According to transition-state theory on rev-vdW-DF2//r2SCAN+rVV10, the reaction O-[C3H9Si]* + Zr(NMe2)4 → O-Zr(NMe2)3* + [C3H9Si]NMe2 (Zr(NMe2)4 = tetrakis(dimethylamido)zirconium) at a full inhibitor layer of (dimethylamino)trimethylsilane (bound by SiMe3(NMe2) + H* → SiC3H9* + C2H7N; 2.8 per nm²) on a-SiO₂ with an OH site density of 4.1 sites/nm² (1.45 nm² slab cell, gas phase at 10 Pa) (remark: not checked against measurements; one patch of a glass that a learned potential made; the slab has a lower form; with estimated vibrations) has a log10(net TOF / s⁻¹) at 150 °C, without competing reactions of -27.5, a log10(net TOF / s⁻¹) at 250 °C, without competing reactions of -23.5 and a log10(net TOF / s⁻¹) at 350 °C, without competing reactions of -20.7.